Simulation summary

gaseous Ga(OMe)3 (name: trimethoxogallium) was studied in ωB97M-V//ωB97X-D3(BJ), where its gallium 4s content of the orbital containing the added electron in the relaxed negative ion equals 32 %, its gallium 4p content of the orbital containing the added electron in the relaxed negative ion equals 28 %, its oxygen 2p content of the orbital containing the added electron in the relaxed negative ion equals 25 %, its carbon 2p content of the orbital containing the added electron in the relaxed negative ion equals 4 %, its proportion of the added electron's orbital lying outside the occupied shells of the free atoms at the optimized anion geometry equals 7 % and its RMS radius of the excess-electron orbital in the relaxed anion equals 2.0 Å.
gaseous Ga(NEtMe)2 (name: bis(ethylmethylamido)gallium) was studied in ωB97M-V//ωB97X-D3(BJ), where its gallium 4s content of the orbital containing the added electron in the relaxed negative ion equals 32 %, its nitrogen 2p content of the orbital containing the added electron in the relaxed negative ion equals 27 %, its gallium 4p content of the orbital containing the added electron in the relaxed negative ion equals 25 %, its hydrogen 1s content of the orbital containing the added electron in the relaxed negative ion equals 6 % and its RMS radius of the excess-electron orbital in the relaxed anion equals 2.2 Å.
Within ωB97M-V//ωB97X-D3(BJ), gaseous GaF2I (name: difluoroiodogallium) is found to have a gallium 4s content of the orbital containing the added electron in the relaxed negative ion of 39 %, an iodine 5p content of the orbital containing the added electron in the relaxed negative ion of 21 %, a gallium 4p content of the orbital containing the added electron in the relaxed negative ion of 20 %, a fluorine 2p content of the orbital containing the added electron in the relaxed negative ion of 12 %, a proportion of the added electron's orbital lying outside the occupied shells of the free atoms at the optimized anion geometry of 8 % and an RMS radius of the excess-electron orbital in the relaxed anion of 2.1 Å.
gaseous GaCl2(NHtBu) (name: (tert-butylamido)dichlorogallium) was studied in ωB97M-V//ωB97X-D3(BJ), where its gallium 4s content of the orbital containing the added electron in the relaxed negative ion equals 33 %, its gallium 4p content of the orbital containing the added electron in the relaxed negative ion equals 26 %, its chlorine 3p content of the orbital containing the added electron in the relaxed negative ion equals 21 %, its nitrogen 2p content of the orbital containing the added electron in the relaxed negative ion equals 6 %, its proportion of the added electron's orbital lying outside the occupied shells of the free atoms at the optimized anion geometry equals 7 % and its RMS radius of the excess-electron orbital in the relaxed anion equals 2.0 Å.
Within ωB97M-V//ωB97X-D3(BJ), gaseous GaFCl (name: chlorofluorogallium) is found to have a gallium 4s content of the orbital containing the added electron in the relaxed negative ion of 47 %, a chlorine 3p content of the orbital containing the added electron in the relaxed negative ion of 25 %, a gallium 4p content of the orbital containing the added electron in the relaxed negative ion of 13 %, a fluorine 2p content of the orbital containing the added electron in the relaxed negative ion of 10 %, a proportion of the added electron's orbital lying outside the occupied shells of the free atoms at the optimized anion geometry of 5 % and an RMS radius of the excess-electron orbital in the relaxed anion of 2.0 Å.
Within ωB97M-V//ωB97X-D3(BJ), gaseous GaCl2(NC4H8) (name: dichloro(pyrrolidino)gallium) is found to have a gallium 4s content of the orbital containing the added electron in the relaxed negative ion of 32 %, a gallium 4p content of the orbital containing the added electron in the relaxed negative ion of 24 %, a chlorine 3p content of the orbital containing the added electron in the relaxed negative ion of 18 %, a nitrogen 2p content of the orbital containing the added electron in the relaxed negative ion of 14 %, a proportion of the added electron's orbital lying outside the occupied shells of the free atoms at the optimized anion geometry of 8 % and an RMS radius of the excess-electron orbital in the relaxed anion of 2.1 Å.
Within ωB97M-V//ωB97X-D3(BJ), gaseous GaCl2Br (name: bromodichlorogallium) is found to have a gallium 4s content of the orbital containing the added electron in the relaxed negative ion of 36 %, a chlorine 3p content of the orbital containing the added electron in the relaxed negative ion of 22 %, a gallium 4p content of the orbital containing the added electron in the relaxed negative ion of 20 %, a bromine 4p content of the orbital containing the added electron in the relaxed negative ion of 14 %, a proportion of the added electron's orbital lying outside the occupied shells of the free atoms at the optimized anion geometry of 7 % and an RMS radius of the excess-electron orbital in the relaxed anion of 2.1 Å.
gaseous GaCl(OH) (name: chloro(hydroxo)gallium) was studied in ωB97M-V//ωB97X-D3(BJ), where its gallium 4s content of the orbital containing the added electron in the relaxed negative ion equals 46 %, its chlorine 3p content of the orbital containing the added electron in the relaxed negative ion equals 18 %, its gallium 4p content of the orbital containing the added electron in the relaxed negative ion equals 17 %, its oxygen 2p content of the orbital containing the added electron in the relaxed negative ion equals 12 %, its proportion of the added electron's orbital lying outside the occupied shells of the free atoms at the optimized anion geometry equals 5 % and its RMS radius of the excess-electron orbital in the relaxed anion equals 2.0 Å.
gaseous GaEtCl (name: chloro(ethyl)gallium) was studied in ωB97M-V//ωB97X-D3(BJ), where its gallium 4s content of the orbital containing the added electron in the relaxed negative ion equals 29 %, its gallium 4p content of the orbital containing the added electron in the relaxed negative ion equals 27 %, its carbon 2p content of the orbital containing the added electron in the relaxed negative ion equals 24 %, its chlorine 3p content of the orbital containing the added electron in the relaxed negative ion equals 7 %, its hydrogen 1s content of the orbital containing the added electron in the relaxed negative ion equals 4 % and its proportion of the added electron's orbital lying outside the occupied shells of the free atoms at the optimized anion geometry equals 6 %.
gaseous GaCl(NEt2) (name: chloro(diethylamido)gallium) was studied in ωB97M-V//ωB97X-D3(BJ), where its gallium 4s content of the orbital containing the added electron in the relaxed negative ion equals 42 %, its gallium 4p content of the orbital containing the added electron in the relaxed negative ion equals 24 %, its chlorine 3p content of the orbital containing the added electron in the relaxed negative ion equals 14 %, its nitrogen 2p content of the orbital containing the added electron in the relaxed negative ion equals 9 % and its RMS radius of the excess-electron orbital in the relaxed anion equals 2.0 Å.
Within ωB97M-V//ωB97X-D3(BJ), gaseous GaOBr (name: bromooxogallium) is found to have a gallium 4s content of the orbital containing the added electron in the relaxed negative ion of 34 %, an oxygen 2p content of the orbital containing the added electron in the relaxed negative ion of 28 %, a bromine 4p content of the orbital containing the added electron in the relaxed negative ion of 17 %, a gallium 4p content of the orbital containing the added electron in the relaxed negative ion of 13 %, a proportion of the added electron's orbital lying outside the occupied shells of the free atoms at the optimized anion geometry of 7 % and an RMS radius of the excess-electron orbital in the relaxed anion of 2.1 Å.
gaseous Ga(CF3)2 (name: bis(trifluoromethyl)gallium) was studied in ωB97M-V//ωB97X-D3(BJ), where its gallium 4s content of the orbital containing the added electron in the relaxed negative ion equals 36 %, its gallium 4p content of the orbital containing the added electron in the relaxed negative ion equals 35 %, its carbon 2p content of the orbital containing the added electron in the relaxed negative ion equals 9 %, its fluorine 2p content of the orbital containing the added electron in the relaxed negative ion equals 9 %, its carbon 2s content of the orbital containing the added electron in the relaxed negative ion equals 7 % and its proportion of the added electron's orbital lying outside the occupied shells of the free atoms at the optimized anion geometry equals 5 %.